We ran HSE06 on the (100) face of tetragonal Ni₇As₂Te (#139) (7.6 Å slab) (remark: doubtful: it includes the strain energy of another functional's geometry) and found that its surface energy σ is 0.9 J m-2. When the (001) face of monoclinic francium cadmium iodide FrCdI₃ (#12) (18.2 Å slab) is calculated with mBEEF (remark: doubtful: it includes the strain energy of another functional's geometry), the surface energy σ is 0.1 J m-2. We ran r²SCAN on the (110) face of tetragonal Ta₂WMo intermetallic (#123) (6.8 Å slab) and found that its surface energy σ is 3.1 J m-2. When the (10-10) surface of Co3AuSn2 (P-3m1) (3.7 Å film) is calculated with r²SCAN, the surface energy σ is 0.8 J m-2. We ran PBEsol on the (110) face of cubic CrFeCoGa intermetallic (#216) (4.0 Å slab) and found that its surface energy σ is 2.2 J m-2. We ran PET-MAD-S 1.6 (machine-learned potential) on the (10-10) surface of SrPt2Ge (P63/mmc) (11.3 Å film) and found that its surface energy σ is 1.4 J m-2. We ran PBEsol on the (101̄0) face of hexagonal FeIrGa intermetallic (#189) (10.3 Å slab) and found that its surface energy σ is 2.1 J m-2. When the (100) face of tetragonal SrNbIr intermetallic (#129) (4.5 Å slab) is calculated with HSE06 (remark: doubtful: it includes the strain energy of another functional's geometry), the surface energy σ is 1.3 J m-2. We ran HSE06 on the (110) face of tetragonal Au₈Sn intermetallic (#139) (12.5 Å slab) (remark: doubtful: it includes the strain energy of another functional's geometry) and found that its surface energy σ is 1.0 J m-2. When the (001) face of tetragonal indium monoarsenide (#136) (10.8 Å slab) is calculated with HSE06, the surface energy σ is 0.5 J m-2. In experiments on InAs (F-43m), the surface energy is 0.43 J/m² (single crystal, (110) face, indentation). We ran vdW-DF2 on the (110) face of orthorhombic Nb₂Co₃Cu intermetallic (#40) (8.5 Å slab) (remark: doubtful: it includes the strain energy of another functional's geometry) and found that its surface energy σ is 1.9 J m-2. When the (111) face of cubic dicesium cerium hexachloride (#225) (18.3 Å slab) is calculated with HSE06, the surface energy σ is 0.0 J m-2.